First-principles data

MgCdSe2 (space group Aem2) by DFT (PBE) (remark: doubtful: it includes the strain energy of another functional's geometry) → ΔE relative to the I-42d configuration -1.238 meV per atom
CuAu-type silver indium sulfide by DFT (r2SCAN) → ΔE relative to the I-42d configuration 10.64 meV per atom